Crystal & Symmetry & System & Method & Result \\
\hline
Si3GeSn2 & P3m1 & P_Sn defect (next to 4 Si), P doping level: 12.5% & GGA-PBE & cell length a 4.145 Å; c lattice constant 10.10 Å; average nearest-neighbor distance at the 4-coordinate dopant site 2.393 Å; relative change in volume per atom -3.192 % \\
GaAlO3 & R-3 & - & GGA-PBE & cell length a 4.932 Å; c lattice constant 13.41 Å; D_calc 5.104 g cm⁻³; mean nearest-neighbor separation 1.899 Å; shortest interatomic distance 1.890 Å \\
BiSbI6 & - & free-standing 2D crystal & GGA-PBE & cell length a 7.744 Å; mean nearest-neighbor separation 3.068 Å; distance between the outermost atomic planes 3.611 Å; I–neighbour distance averaged over the 2 closest atoms 3.090 Å \\
InBi2SbTe6 & Cm & - & PBE+D3(BJ) & cell length a 20.11 Å; b-axis lattice constant 4.337 Å; c lattice constant 7.480 Å; D_calc 7.290 g cm⁻³; mean nearest-neighbor separation 3.015 Å; angle β between the conventional lattice vectors a and c 97.32 ° \\